Calculated properties

- SiO2 on the polar faces of 4H-SiC, O atom (bonded to 2 Si at 1.59 to 1.63 Å with an angle of 127°; 1.6 Å from the defect's centre; 2.8 Å into the amorphous SiO2 from the interface at the Si face (0001) of 4H-SiC) at a Si dangling bond (backed by three O) (charge +1; 4.3 Å into the amorphous SiO2 from the interface at the Si face (0001) of 4H-SiC) in a stack: HSE06 (remark: one small model of the interface) intrinsic-atomic-orbital (IAO) charge of O (ground state) -0.90 e
- all-amorphous HfO₂-on-SiO₂ stack, O atom (bonded to 3 Hf at 2.02 to 2.21 Å; 2.0 Å from the defect's centre; 3.5 Å into the amorphous HfO2 from the interface) at an O vacancy (charge 0; 2.7 Å into the amorphous HfO2 from the interface) in a stack: HSE06 (remark: one small model of the interface) intrinsic-atomic-orbital (IAO) charge of O (ground state) -0.73 e
- HfO2/SiO2 on Si(001) (model 2), O atom (bonded to 2 Si at 1.61 to 1.64 Å with an angle of 178°; 2.5 Å into the amorphous SiO2 from the Si/SiO2 interface at the channel's upper face) in a stack: HSE06 (remark: one small model of the interface) intrinsic-atomic-orbital (IAO) charge of O (ground state) -0.92 e
- Al₂SiO₅/GaN(0001), O atom (bonded to 1 Si at 1.64 Å and 2 Al at 1.75 to 1.94 Å; 1.3 Å into the amorphous Al2SiO5 from the interface at the N face (000-1) of GaN) in a stack: HSE06 (remark: one small model of the interface) intrinsic-atomic-orbital (IAO) charge of O (ground state) -0.90 e
- Al₂O₃/Al₀.₂₅Ga₀.₇₅N(0001), O atom (bonded to 4 Al at 1.85 to 1.97 Å; 2.2 Å from the defect's centre; 2.6 Å into the amorphous Al2O3 from the interface at the Ga face (0001) of Al0.25Ga0.75N) at an O vacancy (charge 0; 0.8 Å into the amorphous Al2O3 from the interface at the Ga face (0001) of Al0.25Ga0.75N) in a stack: HSE06 (remark: one small model of the interface; the glass has partly ordered) intrinsic-atomic-orbital (IAO) charge of O (ground state) -0.86 e
- (001) silicon with a nitrided SiO₂ dielectric, O atom (bonded to 2 Si at 1.63 to 1.65 Å with an angle of 122°; 5.6 Å into the amorphous SiO2 from the interface) in a stack: HSE06 (remark: one small model of the interface) intrinsic-atomic-orbital (IAO) charge of O (ground state) -0.92 e
- SiO₂ on the (110) surface of Si₀.₇₅Ge₀.₂₅ constrained in plane to the silicon lattice, O atom (bonded to 2 Si at 1.63 to 1.67 Å with an angle of 127°; 3.2 Å from the defect's centre; 0.9 Å into the amorphous SiO2 from the interface) at a Si dangling bond (backed by two Si and one Ge) (charge 0; spin moment 1 μB; 0.9 Å into the Si0.75Ge0.25 from the interface) in a stack: HSE06 (remark: one small model of the interface) intrinsic-atomic-orbital (IAO) charge of O (ground state) -0.90 e
- Si4O5N2 on Si(001), O atom (bonded to 2 Si at 1.62 to 1.68 Å with an angle of 124°; 0.2 Å into the Si from the interface) in a stack: HSE06 (remark: one small model of the interface) intrinsic-atomic-orbital (IAO) charge of O (ground state) -0.91 e